gaseous Ru(OH)3, name: trihydroxoruthenium; binary-encounter-Bethe (BEB) theory on G0W0 levels//ωB97X-D3(BJ) (remark: not checked against measurements); total electron-impact ionization cross section at 10 eV 0.207 Å²; total electron-impact ionization cross section at 12 eV 0.729 Å²; total electron-impact ionization cross section at 15 eV 2.11 Å²; total electron-impact ionization cross section at 20 eV 4.63 Å²; total electron-impact ionization cross section at 30 eV 8.15 Å²; total electron-impact ionization cross section at 50 eV 11.3 Å²